Calculated properties

compound & case & method & remark & net atomic charge on the attacked W (Bader) [e] & QTAIM charge of the leaving O atom [e] & q$_{Bader}$(F of the molecule) [e] & net atomic charge of the transferred H from Bader analysis [e] \\
\hline
amorphous WO3 & reaction W-O + HF → W-F + H-O of one molecule with one W-O bond, at one 1.71 Å bond picked for a low transition state, with the attacked W bonded to 5 O, and the leaving O to 1 W, with the molecule beside it, before it reacts & r²SCAN+rVV10 & a learned potential made the glass; its cells are open ones, with large voids & 2.97 & -0.88 & -0.79 & 0.79 \\